Computed values

MgNiC2O6 in R-3
functional: PBEsol+DMFT
maximum dynamically screened moment of a d shell in the paramagnetic state: 1.874 Bohr magnetons
maximum short-time (τ = 0) d-shell moment: 1.907 Bohr magnetons

CdGa4Sb4S in R3m, +2.4% uniaxial strain along [11-20]
functional: vdW-DF2
remark: doubtful: the gap is so narrow that the bands may be crossed or inverted
computed bandgap: 0.11 eV

SrNi₂O₆ in P3̄1m
functional: r²SCAN
elastic constant C44: 44.07 GPa
highest spin magnetic moment among all atomic sites: 0.237 Bohr magnetons
Poisson's ratio νH in the Hill approximation: 0.349
longitudinal wave speed cL in a polycrystal: 6.023 km/s
transverse wave speed cT in a polycrystalline solid: 2.903 km/s
ΘD (elastic): 421.6 K

TaRuCu₄ in F4̄3m
functional: HSE
remark: without LO-TO splitting
highest Γ-point phonon frequency: 389 1/cm

beta-acetonitrile (ethanenitrile), at 3 GPa
functional: PBEsol+D3(BJ)
electron effective mass m*: 0.90 m0

NiCuAl₄ in C2/m
functional: r²SCAN
computed bandgap: 0.00 eV

ZrNb₂MoB₄ in R3̄m, on the lattice of ZrNb2MoC4
functional: GGA-PBEsol
computed bandgap: 0.00 eV

Rh7Zn in Fm-3m
functional: HSE
softest optical mode frequency at q = 0 (negative if unstable): 118.0 1/cm

Sc4AgHg2In in R-3m
functional: SOGGA
cell volume per atom: 20.6 Å3/atom

Mg₂LaSmCu₄ in P6̄m2
functional: HSE
net spin moment: 0.77 Bohr magnetons per atom

Pd₃InSn₂Sb₆ in R3̄
functional: AM05
remark: doubtful: it includes the strain energy of another functional's geometry
formation enthalpy: -0.22 eV per atom

Sr₄Ir₄Ga₂SiGe in I4mm
functional: GGA-PBEsol
cell volume per atom: 22.5 Å3/atom